Computed values

Calculations on gaseous CH2 (name: methylene) with r2SCAN-D4//ωB97X-D3(BJ) (remark: this method's mean absolute error is over its lab check's limit) yield an AEA of 0.53 eV.

With HSE06 (partly with r2SCAN force constants) + T-matrix and Boltzmann transport, we obtain for H$_{i}$ in cubic InP (No. 216) (charge -1, defect conc. 1E20 cm-3, w/o free-carrier scattering) (remark: the same calculation in r2SCAN missed its lab check on dopants that give free carriers; the defect's scattering is probably a little low; rough, as an atom is too loosely held to be harmonic; rough, as it relaxed to another structure than r2SCAN's; that move may be an artifact of one k-point) an average rate of phonon scattering by defects at 0.5 THz from bond-stiffness changes alone of 1.1 ns⁻¹, an average rate of phonon scattering by defects at 1 THz from bond-stiffness changes alone of 96 ns⁻¹, an average rate of phonon scattering by defects at 1.5 THz from bond-stiffness changes alone of 30 ns⁻¹, an average rate of phonon scattering by defects at 2 THz from bond-stiffness changes alone of 48 ns⁻¹ and an average rate of phonon scattering by defects at 3 THz from bond-stiffness changes alone of 36 ns⁻¹.

Calculations on the reaction Hf(NMe2)4 → C8H23HfN4* + H* (by C-H scission; Hf(NMe2)4 = tetrakis(dimethylamido)hafnium) at a full inhibitor layer of 3-hexyne (bound by hexyne → C6H9* + ½ H2; 3.4 per nm²) on clean Co(0001) (supercell area of 1.47 nm²) with r2SCAN+rVV10 (remark: not checked against measurements; a product has no bond to the surface, and might desorb) yield a reaction energy from the separated reactants to the adsorbed products of 0.34 eV.

With r²SCAN, we obtain for Pt$_{i}$ in TiC (No. 225) (remark: not checked against measurements; it pushes an atom of C off its site) a solution energy of Pt relative to bulk Pt of 6.93 eV.